{"formula": "C interstitial near the SiO2/4H-SiC(1-100) interface", "case": "1.0 Å into amorphous SiO2 from interface 1, bonded to 1 C + 1 O at charge +2 and to 1 O at charge -2", "xc": "HISS", "remark": "one site in one model; one charge is only metastable; includes a wider rearrangement of the stack; its rebonding leaves an atom further out short of a bond; the same calculation in HSE06 missed its lab check", "+2/+1 CTL referenced to the 4H-SiC VBM [eV]": -0.10, "-1/-2 CTL referenced to the 4H-SiC VBM [eV]": 3.93}
{"formula": "HfN", "sg": "Fm-3m", "case": "V migration by the interstitial mechanism", "xc": "optB86b-vdW on r²SCAN geometries", "remark": "not checked against measurements", "3D migration barrier [eV]": 0.80, "transition-state solution energy of V, highest saddle, vs. elemental bulk V [eV]": 9.19}
{"formula": "monoclinic HfO2", "sg": "P21/c", "case": "In substitutional on Hf next to a Sn substitutional on Hf (InHf–SnHf), charge 0, spin 1/2, about C1 symmetry, nucleus: O with 3 Hf at 2.04 to 2.19 Å, 2.68 Å from the atom with the most spin", "xc": "r²SCAN on HSE06 geometries", "remark": "a lower, rearranged state exists; the sign means little, as η is near 1", "¹⁷O CQ [MHz]": -1.70}
{"formula": "low quartz (SiO2)", "case": "Ga substitutional on Si next to Cu at an interstitial site (Ga_Si–Cu_i), charge +1, spin 1/2, about C1 symmetry, nucleus: Ga with 4 O at 1.74 to 1.91 Å, part of the defect, 2.8 Å from the atom with the most spin", "xc": "DD-PBE0 on HSE06 geometries", "remark": "the sign means little, as η is near 1", "CQ(⁶⁹Ga) [MHz]": 50.2}
{"formula": "gaseous Zr(NMe2)2(OH)", "case": "name: bis(dimethylamido)(hydroxo)zirconium", "xc": "binary-encounter-Bethe (BEB) theory on G0W0 levels//ωB97X-D3(BJ)", "remark": "not checked against measurements", "total electron-impact ionization cross section at 50 eV [Å²]": 24.4, "total electron-impact ionization cross section at 70 eV [Å²]": 25.6, "total electron-impact ionization cross section at 100 eV [Å²]": 24.8, "total electron-impact ionization cross section at 200 eV [Å²]": 19.6, "total electron-impact ionization cross section at 500 eV [Å²]": 11.5, "total electron-impact ionization cross section at 1000 eV [Å²]": 6.96}
{"formula": "monoclinic HfO2(010) sandwiched between TiN(001) electrodes with an excess of 7.5 O atoms/nm²", "case": "Ti atom (bonded to 5 N at 2.08 to 2.17 Å and 1 O at 2.09 Å; bonded to the added O; 4.4 Å into the electrode from the electrode's other outer plane) at interstitial O (2.4 Å into the electrode from the electrode's outer plane) in a stack", "xc": "LAK ΔSCF on r²SCAN geometries", "remark": "atoms' shifts narrowly missed their lab check; one small model of the interface; includes a wider rearrangement of the stack", "XPS binding-energy shift of Ti 2p from the same atom's defect-free value [eV]": 0.13}
{"formula": "KTaO3", "sg": "Pm-3m", "case": "cleavage on the (100) plane, cubic perovskite structure, with a stepped cut in a cell of 5.64 × 5.64 Å", "xc": "PBEsol on rescaled r²SCAN geometries", "remark": "not checked against measurements; may depend on the slab's thickness", "relaxed cleavage energy (sum over both faces, most stable structure found in r2SCAN) [J/m2]": 2.25}
{"formula": "beta-Ga2O3", "case": "C substitutional on O next to a S substitutional on O (CO–SO), charge +1, spin 1/2, on the O site with 3 Ga at a mean 1.91 Å and the O site with 3 Ga at a mean 1.91 Å, about C1 symmetry, nucleus: Ga with 3 O at 1.82 to 1.88 Å and 1 C at 1.94 Å, 1.94 Å from the atom with the most spin", "xc": "PBEsol on HSE06 geometries", "remark": "this charge is never the stable one; the isotropic part lacks core polarization", "A_iso(⁶⁹Ga) [MHz]": -32.7, "axial hyperfine coupling constant b of ⁶⁹Ga (with A∥ = a + 2b) [MHz]": 6.34}
{"formula": "N vacancy near the interface of Si3N4 on polar GaN surfaces", "case": "depth 6.0 Å in GaN, interface 2 = N-polar (000-1) GaN meeting Si3N4, 4 Ga nearest neighbours", "xc": "hybrid DFT (HSE06)", "remark": "one site in one model; this method missed its lab check", "isotropic hyperfine coupling constant A_iso of the 69Ga nucleus with the most spin density, charge state 0 [MHz]": 1033.0}
{"formula": "bare Ge(100) in the p(2×2) buckled-dimer reconstruction", "case": "C atom (in C6H18N3Sn; bonded to 3 H and N; one of 6 alike) of the adsorbed product of the step Sn(NMe2)4 → Sn(NMe2)3* + NMe2*, adsorbate coverage of 0.78 per nm²", "xc": "PBEsol ΔSCF on r²SCAN+rVV10 geometries", "remark": "its lab check passed, but had no case like this; the product may have lower forms", "C 1s BE (vs. E_vac of the adsorbate-free surface, one-point calibration to experiment) [eV]": 290.69}
{"formula": "product-side complex on the gas-phase silylation pathway from SnCl2 + Si2Cl6 to Sn(SiCl3)Cl + SiCl4", "case": "singlet spin state", "xc": "ωB97X-D3(BJ)", "d(Sn–Cl) for the bond broken by the reaction [Å]": 3.66, "Sn-Cl MBO (bond broken on reaction)": 0.04, "interatomic distance for the Si–Si bond that undergoes cleavage [Å]": 4.35, "Mayer index for the Si–Si bond that undergoes scission": 0.00, "Sn-Si internuclear distance for the bond formed in going from reactants to products [Å]": 2.63, "Mayer bond order (MBO) of the Sn–Si bond created during the reaction": 0.88}
{"formula": "bare Cu(100) substrate", "case": "ordered monolayer of the phosphonic acid C6H2F5O3P (R-PO(OH)2 → RPO3H* + ½ H2, R = pentafluorophenyl), Γ = 3.16 molecules nm⁻², 2/cell", "xc": "BEEF-vdW on rev-vdW-DF2 geometries", "remark": "not checked against measurements", "SAM formation energy per molecule vs the unfunctionalized surface and gas-phase precursor (negative if exothermic) [eV]": -1.52, "work function of the bare surface [eV]": 4.73}
{"formula": "Ru", "sg": "P63/mmc", "case": "Zn randomly substituted for Ru, c = 3.1/100 per lattice site", "xc": "DFT-PBEsol", "minimum interatomic distance r_min for Zn-Zn pairs [Å]": 2.63, "shortest Zn–Ru distance [Å]": 2.63, "minimum interatomic distance r_min for Ru-Ru pairs [Å]": 2.57}
{"formula": "the reactant complex of the gas-phase insertion PtCl2(CO)2 + GeH2 → Pt(GeH2Cl)Cl(CO)2", "case": "singlet", "xc": "ωB97X-D3(BJ)", "S − ΣS(free reactants) at 298 K, 1 bar [J/(mol K)]": -148.1, "net charge of the first reactant fragment from Hirshfeld population analysis [e]": 0.19}
{"formula": "MoP", "sg": "P-6m2", "case": "WC prototype, [0001] tensile loading, all other stresses zero", "xc": "RPBE", "remark": "past the first instability in r2SCAN", "true tensile stress at 17.5% strain [GPa]": 32.9, "true tensile stress at 20% strain [GPa]": 35.1, "true tensile stress at 22.5% strain [GPa]": 37.1, "true tensile stress at 25% strain [GPa]": 39.6, "true tensile stress at 27.5% strain [GPa]": 41.6, "true tensile stress at 30% strain [GPa]": 43.7}
{"formula": "a shorted capacitor of tetragonal (P4mm) PbZr0.5Ti0.5O3 (001) between Ag(001) electrodes", "case": "16 cation planes thick, ending in (Zr,Ti)O2 below and PbO above, ordered alloy, fcc Ag strained to fit the film, single domain, polarized away from the top interface, planes counted from the interface that the polarization points away from", "xc": "r²SCAN+rVV10", "remark": "not checked against measurements; an interface reacted", "layer-averaged cation Bader charge (cation layer 7) [e]": 1.40, "layer-averaged cation Bader charge (cation layer 8) [e]": 2.46, "layer-averaged cation Bader charge (cation layer 9) [e]": 1.40, "layer-averaged cation Bader charge (cation layer 10) [e]": 2.46, "layer-averaged cation Bader charge (cation layer 11) [e]": 1.40, "layer-averaged cation Bader charge (cation layer 12) [e]": 2.46}
{"formula": "amorphous GaZnO_x (Ga/Zn = 1/2)", "case": "O atom (neighbours Ga at 1.93 Å (which has 3 O), Zn at 2.02 Å (4 O), Zn at 2.02 Å (4 O), Zn at 2.04 Å (4 O); 2.87 Å from the defect) at an O vacancy holding one H (charge 0; as H on metal; the missing O was bonded to 2 Ga and 1 Zn; nearest metals Zn at 1.7 Å, Ga at 2.1 Å, Ga at 2.1 Å, Ga at 3.4 Å and Zn at 3.4 Å)", "xc": "HSE06 on r²SCAN geometries", "remark": "not checked against measurements; a learned potential made the glass; it may ionize in a larger cell; this form is never the stable one in HSE06", "isotropic component of the ¹⁷O hyperfine tensor [MHz]": -86.0, "¹⁷O hyperfine principal value (smallest in magnitude) [MHz]": -74.0, "¹⁷O hyperfine tensor eigenvalue of second-largest magnitude [MHz]": -74.0, "principal ¹⁷O HFCC (largest in magnitude) [MHz]": -109}
{"formula": "EtOH adsorbed on bare monoclinic ZrO2(001)", "case": "coverage 0.93 per nm², intact", "xc": "rev-vdW-DF2//r²SCAN+rVV10", "remark": "the surface is metastable, as it has a lower form; at best metastable, as a reacted form is lower in r2SCAN+rVV10", "adsorption energy, negative when adsorption is favourable [eV]": -1.57}
{"formula": "amorphous GaZnO_x (Ga/Zn = 5/1)", "case": "O atom (bonded to 2 Ga and 1 Zn; 3.48 Å from the defect) at interstitial H (charge -1; as H on metal; nearest metals Ga at 1.6 Å, Ga at 1.6 Å, Ga at 2.9 Å, Ga at 3.0 Å and Ga at 3.3 Å)", "xc": "LAK on r²SCAN geometries", "remark": "such values missed their lab check; a learned potential made the glass; usually not the lowest form at this charge", "C_Q(¹⁷O) [MHz]": 5.79}
{"formula": "wurtzite Ga0.67Sc0.33N(0001) film sandwiched between Zr-terminated ZrN(111) electrodes under short-circuit conditions", "case": "8 cation planes thick, ordered alloy with zigzag chains of the rarer cation, rock-salt ZrN strained to fit the film, single domain, at the interface that the polarization points toward", "xc": "r²SCAN+rVV10", "remark": "not checked against measurements; an interface reacted", "areal density of Sc(film)–Zr(electrode) contacts [per nm²]": 10.6, "minimum distance between Sc in the film and Zr in the electrode [Å]": 3.54, "average contact length d_avg from scandium in the film to zirconium in the electrode [Å]": 3.61}
{"formula": "Si", "sg": "Fd-3m", "case": "interstitial W at the perfect 60° dislocation, Burgers vector 1/2⟨110⟩, line along ⟨110⟩, glide plane (111), core structure: glide set, with a 5/7 ring and its core atoms paired along the line, one defect per 15.4 Å of line", "xc": "dielectric-dependent r²SCAN hybrid on r²SCAN geometries", "remark": "the same calculation in r2SCAN missed its lab check", "dislocation binding energy of the defect with charge 0, positive if attractive [eV]": 0.58}
{"formula": "vitreous La2Si2O7", "case": "one Kr atom, at one cell's bottleneck, in a ring of 5 La, 1 Si and 6 O atoms, centred 1.79 Å from the nearest atom of the undisturbed glass, closest contact Kr to O 2.61 Å", "xc": "r²SCAN on r²SCAN+rVV10 geometries", "remark": "not checked against measurements; a learned potential made the glass; bonds of the glass change; the energy may include a settling of the glass; a lower path may be missing", "permeation barrier (highest point on the lowest-barrier path through the glass, relative to the free gas) [eV]": 4.10, "diffusion barrier (highest point on the lowest-barrier path through the glass, relative to the lowest-energy site) [eV]": 3.36}
{"formula": "parallel-aligned GaSe homobilayer with AbbA-BccB stacking order", "case": "ε_biaxial = +2%, registry given bottom first, anions in caps", "xc": "rev-vdW-DF2 in Quantum ESPRESSO on VASP's geometries", "remark": "not checked against measurements", "potential step ΔV (upper minus lower vacuum) [mV]": -21.0}
{"formula": "A-La2O3", "case": "Hf substitutional on La next to a N substitutional on O (HfLa–NO), most stable geometry for each charge state", "xc": "DD-r²SCAN", "remark": "the supercell may bias an open shell's anisotropy; not checked against measurements", "min eig(Pij), elastic dipole tensor, q = -1, EF − E_VBM = 0 (positive for expansion) [eV]": -5.8, "second-largest principal value of the elastic dipole tensor Pij at q = -1 with the Fermi level at the valence band edge (positive sign for expansion) [eV]": -0.6, "maximum eigenvalue of the elastic dipole tensor Pij for q = -1 and EF = E_VBM (positive = expansive) [eV]": 1.8}